Simulation summary

1. zinc-blende SiGe [F-43m], (110) surface, 3.9 Å film, hydrogen-capped: rSCAN electron affinity 2.8 eV